Computed values

At the DFT-LDA level, CrAl4 in I4/m (spins ferromagnetic) (remark: doubtful: it includes the strain energy of another functional's geometry) shows a formation energy of -0.06 eV per atom. In experiments on CrAl4 (phase not stated), the formation enthalpy is -16.4 kcal/mol (298 K).
At the r²SCAN level, barium iron platinum oxide (BaFePtO6) in P-31c (constrained to the BaRuPtO6 lattice) shows a net magnetic moment of 0.22 μB per atom.
According to HSE, YCuSTe in P21/c (+0.75% shear strain between [010] and [100]) has a mean electron effective mass of 0.50 electron masses.
According to HSE, TiCa4SiO8 in Cmmm has a volume of 11.4 Å³ per atom.